With r2SCAN shifted to the HSE06 gap, we obtain for ZnNpF6 (space group Fm-3m) a static index of refraction (electronic only) of 1.45, an electronic contribution to the dielectric constant of 2.10, a real refractive index (589 nm) of 1.46, a reciprocal dispersive power of 63, a direct absorption onset at α = 1 μm⁻¹ of 6.65 eV and a calculated absorption threshold measured from the band-gap energy of 2.43 eV.

With r2SCAN meta-GGA, we obtain for YbOs2 (space group P63/mmc) a number of electrons in occupied 5d states per Yb atom of 2.2, an E_F-referenced center of mass of the occupied Yb 5d partial DOS of -3.02 eV, a number of electrons in occupied 4f states per Yb atom of 13.5, an E_F-referenced center of mass of the occupied Yb 4f partial DOS of -0.78 eV, a number of electrons in occupied 5d states per Os atom of 6.8 and an E_F-referenced center of mass of the occupied Os 5d partial DOS of -3.10 eV.